{"compound": "Mg2HfS4", "space_group": "P4122", "method": "r²SCAN", "mean Bader basin volume (Mg) [Å³]": 6.1, "mean Bader basin volume (Hf) [Å³]": 12.2, "mean Bader basin volume (S) [Å³]": 31.4}
{"compound": "intermetallic ZrCoPdZn", "space_group": "F-43m", "method": "r²SCAN", "mean Bader basin volume (Zr) [Å³]": 13.1, "mean Bader basin volume (Co) [Å³]": 15.1, "mean Bader basin volume (Pd) [Å³]": 19.5, "mean Bader basin volume (Zn) [Å³]": 13.5}
{"compound": "samarium nickel gallium germanide (Sm₂NiGa₉Ge₂)", "space_group": "P4/nmm", "method": "r²SCAN", "mean Bader basin volume (Sm) [Å³]": 18.9, "mean Bader basin volume (Ni) [Å³]": 14.0, "mean Bader basin volume (Ga) [Å³]": 18.2, "mean Bader basin volume (Ge) [Å³]": 22.1}
{"compound": "intermetallic ScNi₄Cu₂", "space_group": "I4/mmm", "method": "r²SCAN", "mean Bader basin volume (Sc) [Å³]": 10.2, "mean Bader basin volume (Ni) [Å³]": 13.0, "mean Bader basin volume (Cu) [Å³]": 11.6}
{"compound": "intermetallic Ti₅InAl₄", "space_group": "P4/mmm", "method": "r²SCAN", "mean Bader basin volume (Ti) [Å³]": 13.2, "mean Bader basin volume (In) [Å³]": 23.0, "mean Bader basin volume (Al) [Å³]": 19.3}
{"compound": "YRh₆Ge₃Si", "space_group": "P-6m2", "method": "r²SCAN", "mean Bader basin volume (Y) [Å³]": 14.8, "mean Bader basin volume (Rh) [Å³]": 16.6, "mean Bader basin volume (Ge) [Å³]": 14.0, "mean Bader basin volume (Si) [Å³]": 9.3}
{"compound": "Ni2Rh3Pt8", "space_group": "P-1", "method": "r²SCAN", "mean Bader basin volume (Ni) [Å³]": 10.2, "mean Bader basin volume (Rh) [Å³]": 13.7, "mean Bader basin volume (Pt) [Å³]": 15.7}
{"compound": "thallium calcium hafnium oxide (Tl₂CaHfO₆)", "space_group": "R3", "method": "r²SCAN", "mean Bader basin volume (Tl) [Å³]": 16.7, "mean Bader basin volume (Ca) [Å³]": 11.6, "mean Bader basin volume (Hf) [Å³]": 10.2, "mean Bader basin volume (O) [Å³]": 14.1}
{"compound": "N2S3O5", "space_group": "P21/c", "method": "r²SCAN+rVV10", "mean Bader basin volume (N) [Å³]": 15.7, "mean Bader basin volume (S) [Å³]": 7.8, "mean Bader basin volume (O) [Å³]": 16.6}
{"compound": "Sr3Ir2Ge4", "space_group": "C2/m", "method": "r²SCAN", "mean Bader basin volume (Sr) [Å³]": 19.2, "mean Bader basin volume (Ir) [Å³]": 25.8, "mean Bader basin volume (Ge) [Å³]": 24.8}
{"compound": "Sr₂GaAsTe₅", "space_group": "Cmc2₁", "method": "r²SCAN+rVV10", "mean Bader basin volume (Sr) [Å³]": 20.4, "mean Bader basin volume (Ga) [Å³]": 17.4, "mean Bader basin volume (As) [Å³]": 20.9, "mean Bader basin volume (Te) [Å³]": 41.1}
{"compound": "potassium cerium selenide (KCe₂Se₃)", "space_group": "P6₃/mmc", "method": "r²SCAN+rVV10", "mean Bader basin volume (K) [Å³]": 21.9, "mean Bader basin volume (Ce) [Å³]": 22.1, "mean Bader basin volume (Se) [Å³]": 37.2}
{"compound": "cubic perovskite KNiF₃", "method": "r²SCAN+U", "mean Bader basin volume (K) [Å³]": 17.2, "mean Bader basin volume (Ni) [Å³]": 8.5, "mean Bader basin volume (F) [Å³]": 13.0}
{"compound": "rubidium sodium silver hydride (Rb₃NaAg₂H₆)", "space_group": "P-3m1", "method": "r²SCAN", "mean Bader basin volume (Rb) [Å³]": 30.9, "mean Bader basin volume (Na) [Å³]": 10.8, "mean Bader basin volume (Ag) [Å³]": 33.6, "mean Bader basin volume (H) [Å³]": 14.0}
{"compound": "thallium scandium tin chloride (TlScSn₂Cl₈)", "space_group": "P-1", "method": "r²SCAN+rVV10", "mean Bader basin volume (Tl) [Å³]": 30.7, "mean Bader basin volume (Sc) [Å³]": 9.6, "mean Bader basin volume (Sn) [Å³]": 23.9, "mean Bader basin volume (Cl) [Å³]": 29.5}
{"compound": "Sr2ZnRhO6", "space_group": "P21/c", "method": "r²SCAN", "mean Bader basin volume (Sr) [Å³]": 15.6, "mean Bader basin volume (Zn) [Å³]": 8.1, "mean Bader basin volume (Rh) [Å³]": 9.4, "mean Bader basin volume (O) [Å³]": 12.3}
{"compound": "intermetallic Ta₃V₈Sn", "space_group": "P3m1", "method": "r²SCAN", "mean Bader basin volume (Ta) [Å³]": 18.0, "mean Bader basin volume (V) [Å³]": 13.1, "mean Bader basin volume (Sn) [Å³]": 21.7}
{"compound": "TiAsS", "space_group": "Immm", "method": "r²SCAN", "mean Bader basin volume (Ti) [Å³]": 9.4, "mean Bader basin volume (As) [Å³]": 20.6, "mean Bader basin volume (S) [Å³]": 20.5}
{"compound": "intermetallic Ca₂YIn", "space_group": "P4mm", "method": "r²SCAN", "mean Bader basin volume (Ca) [Å³]": 21.3, "mean Bader basin volume (Y) [Å³]": 43.1, "mean Bader basin volume (In) [Å³]": 50.0}
{"compound": "La2RhGe3", "space_group": "P6/mmm", "method": "r²SCAN", "mean Bader basin volume (La) [Å³]": 22.5, "mean Bader basin volume (Rh) [Å³]": 24.0, "mean Bader basin volume (Ge) [Å³]": 22.8}
{"compound": "yttrium bismuth arsenide (Y₂BiAs)", "space_group": "R-3m", "method": "r²SCAN+rVV10", "mean Bader basin volume (Y) [Å³]": 16.5, "mean Bader basin volume (Bi) [Å³]": 42.1, "mean Bader basin volume (As) [Å³]": 35.3}
{"compound": "K₅AtO₆", "space_group": "C2/m", "method": "r²SCAN", "mean Bader basin volume (K) [Å³]": 20.2, "mean Bader basin volume (At) [Å³]": 11.8, "mean Bader basin volume (O) [Å³]": 17.1}
{"compound": "potassium copper protactinium sulfide (K₂Cu₂PaS₄)", "space_group": "C2/m", "method": "r²SCAN", "mean Bader basin volume (K) [Å³]": 20.9, "mean Bader basin volume (Cu) [Å³]": 13.0, "mean Bader basin volume (Pa) [Å³]": 19.7, "mean Bader basin volume (S) [Å³]": 28.3}
{"compound": "rubidium chromium uranium oxide (RbCrUO₆)", "space_group": "P2₁/c", "method": "r²SCAN+U", "mean Bader basin volume (Rb) [Å³]": 26.9, "mean Bader basin volume (Cr) [Å³]": 7.1, "mean Bader basin volume (U) [Å³]": 14.2, "mean Bader basin volume (O) [Å³]": 16.3}
{"compound": "Ca2Ni2Si", "space_group": "Immm", "method": "r²SCAN", "mean Bader basin volume (Ca) [Å³]": 14.2, "mean Bader basin volume (Ni) [Å³]": 20.9, "mean Bader basin volume (Si) [Å³]": 23.1}
{"compound": "MnPt5", "space_group": "C2/m", "method": "r²SCAN", "mean Bader basin volume (Mn) [Å³]": 9.7, "mean Bader basin volume (Pt) [Å³]": 16.2}
{"compound": "intermetallic BaZn₂Al₃", "space_group": "P6/mmm", "method": "r²SCAN", "mean Bader basin volume (Ba) [Å³]": 25.8, "mean Bader basin volume (Zn) [Å³]": 21.0, "mean Bader basin volume (Al) [Å³]": 18.9}
{"compound": "lanthanum technetium oxide (LaTc₃O₁₂)", "space_group": "R3c", "method": "r²SCAN", "mean Bader basin volume (La) [Å³]": 17.6, "mean Bader basin volume (Tc) [Å³]": 11.4, "mean Bader basin volume (O) [Å³]": 18.3}
{"compound": "yttrium platinum oxide (YPt₂O₄)", "space_group": "I4₁/a", "method": "r²SCAN", "mean Bader basin volume (Y) [Å³]": 11.9, "mean Bader basin volume (Pt) [Å³]": 14.9, "mean Bader basin volume (O) [Å³]": 10.6}
{"compound": "Ag₂CoGaF₇ weberite", "method": "r²SCAN+U", "mean Bader basin volume (Ag) [Å³]": 19.6, "mean Bader basin volume (Co) [Å³]": 9.0, "mean Bader basin volume (Ga) [Å³]": 6.4, "mean Bader basin volume (F) [Å³]": 12.9}
{"compound": "intermetallic K₃Mg₂₀In₁₄", "space_group": "Pm-3m", "method": "r²SCAN", "mean Bader basin volume (K) [Å³]": 21.2, "mean Bader basin volume (Mg) [Å³]": 9.6, "mean Bader basin volume (In) [Å³]": 47.6}
{"compound": "cobalt copper phosphide (Co₆CuP₄)", "space_group": "P-6m2", "method": "r²SCAN", "mean Bader basin volume (Co) [Å³]": 9.6, "mean Bader basin volume (Cu) [Å³]": 10.9, "mean Bader basin volume (P) [Å³]": 12.7}